Q: What does PBEsol give for monoclinic ZrO2, space group P21/c, doped with lead (6.25% of cation sites) and containing 3.12% compensating oxygen vacancies (no applied stress, one SQS realization with cell contents Zr30Pb2O62)?
A: The mean static permittivity (at fixed strain) is 22.5, the lowest principal static permittivity (at fixed strain) is 19.0, the middle principal static permittivity (at fixed strain) is 22.9 and the highest principal static permittivity (at fixed strain) is 25.5.

Q: What does PBEsol give for LaAlO3 with the perovskite structure ((110) thin film, 0% in-plane biaxial strain, C2/c, pseudocubic setting with a ≤ b, single domain, clamped cell, 0 K) (remark: not checked against measurements; its symmetry isn't settled)?
A: The mean static permittivity is 26.9, the static permittivity normal to the film is 28.5, the static permittivity along a is 26.9, the static permittivity along b is 26.9 and the static permittivity along c is 26.9.

Q: What does r2SCAN give for Ce-substituted Hf0.5Zr0.5O2 with the tetragonal P42/nmc structure and an Ce cation fraction of 12.5% (no applied stress, one SQS realization with cell contents Hf14Zr14Ce4O64) (remark: the same calculation in r2SCAN+rVV10 missed its lab check; the tetragonal cell is distorted, and is tetragonal only on average)?
A: The mean static permittivity (at fixed strain) is 44.4, the lowest principal static permittivity (at fixed strain) is 21.9, the middle principal static permittivity (at fixed strain) is 54.4 and the highest principal static permittivity (at fixed strain) is 56.7.

Q: What does HSE06 give for tetragonal (P42/nmc) HfO2 doped with Si on 3.12% of the cation sites, plus uncompensated vacancies on 1.56% of the O sites (no applied stress, one SQS realization with cell contents Hf31SiO63) (remark: the same calculation in r2SCAN+rVV10 missed its lab check; the tetragonal cell is distorted, and is tetragonal only on average; the cell is held, and may deform if free; linear only in small fields; functionals disagree widely)?
A: The mean static permittivity (at fixed strain) is 29.5, the lowest principal static permittivity (at fixed strain) is 18.3, the middle principal static permittivity (at fixed strain) is 32.2 and the highest principal static permittivity (at fixed strain) is 38.0.